* gas-phase dissociative ionization e⁻ + nPr → C3H6 + H⁺ + 2 e⁻, parent molecule: propyl radical: r2SCAN-D4//ωB97X-D3(BJ) (remark: not checked against measurements) 0 K thermochemical threshold energy 15.19 eV
* the gas-phase dissociative electron attachment e⁻ + GaCl2(OPh) → GaCl(OPh)⁻ + Cl: PBE0-D3(BJ)//ωB97X-D3(BJ) (remark: not checked against measurements) 0 K thermochemical threshold energy 1.09 eV
* the gas-phase ion-pair formation e⁻ + Mg(SMe)2 → Mg(SMe)⁺ + SMe⁻ + e⁻: ωB97M-V//ωB97X-D3(BJ) (remark: not checked against measurements) 0 K thermochemical threshold energy 8.41 eV
* gas-phase ion-pair formation e⁻ + LaCl3(NHMe2) → LaCl3⁻ + HNMe2⁺ + e⁻: PBE0-D3(BJ)//ωB97X-D3(BJ) (remark: not checked against measurements) 0 K thermochemical threshold energy 8.01 eV
* electron-induced dipolar dissociation of gaseous MoCl<sub>3</sub> into Cl⁻ and MoCl<sub>2</sub>⁺: CCSD(T)//ωB97X-D3(BJ) (remark: not checked against measurements) 0 K thermochemical threshold energy 9.03 eV
* the gas-phase dissociative ionization e⁻ + CaO → Ca + O⁺ + 2 e⁻: PBE0-D3(BJ)//ωB97X-D3(BJ) (remark: not checked against measurements) 0 K thermochemical threshold energy 17.90 eV
* e + SiH<sub>2</sub>F → F + SiH<sub>2</sub>+ + 2e (dissociative ionization, gas phase): PBE0-D3(BJ)//ωB97X-D3(BJ) (remark: not checked against measurements) 0 K thermochemical threshold energy 14.35 eV
* gas-phase dissociative electron attachment e⁻ + Ta(NtBu)H2 → TaH2⁻ + NtBu: r2SCAN-D4//ωB97X-D3(BJ) (remark: not checked against measurements; a ground state's spin is unsure) 0 K thermochemical threshold energy 5.51 eV
* the gas-phase dissociative ionization e⁻ + Mo(C2Me2)(CO)4 → Mo(CO)4 + MeC≡CMe⁺ + 2 e⁻, C2Me2: 2-butyne: r2SCAN-D4//ωB97X-D3(BJ) (remark: not checked against measurements) 0 K thermochemical threshold energy 10.75 eV
* gas-phase EI fragmentation pathway SiBr<sub>2</sub>I + e⁻ → SiBr<sub>2</sub> + I⁺ + 2e⁻: PBE0-D3(BJ)//ωB97X-D3(BJ) (remark: not checked against measurements) 0 K thermochemical threshold energy 12.02 eV
* the gas-phase dissociative electron attachment e⁻ + InMe(NEtMe) → InMe + NEtMe⁻: r2SCAN-D4//ωB97X-D3(BJ) (remark: not checked against measurements) 0 K thermochemical threshold energy 0.56 eV
* the gas-phase dissociative electron attachment e⁻ + TiOBr → TiBr⁻ + O: CCSD(T)//ωB97X-D3(BJ) (remark: not checked against measurements; some of this molecule's thresholds have a large triples correction) 0 K thermochemical threshold energy 5.91 eV
* the gas-phase ion-pair formation e⁻ + GeF4(NMe3) → GeF4⁻ + NMe3⁺ + e⁻: r2SCAN-D4//ωB97X-D3(BJ) (remark: not checked against measurements) 0 K thermochemical threshold energy 6.94 eV
* gas-phase dissociative electron attachment e⁻ + MoMeCl → MoMe⁻ + Cl: B2GP-PLYP-D3(BJ)//ωB97X-D3(BJ) (remark: not checked against measurements; spin-contaminated) 0 K thermochemical threshold energy 3.61 eV
* gas-phase dissociative electron attachment e⁻ + SiCpCl2 → SiCl2 + Cp⁻: B2GP-PLYP-D3(BJ)//ωB97X-D3(BJ) (remark: not checked against measurements) 0 K thermochemical threshold energy -0.46 eV
* gas-phase dissociative electron attachment e⁻ + SiCl3(NHtBu) → SiCl2(NHtBu)⁻ + Cl: ωB97M-V//ωB97X-D3(BJ) (remark: not checked against measurements) 0 K thermochemical threshold energy 2.50 eV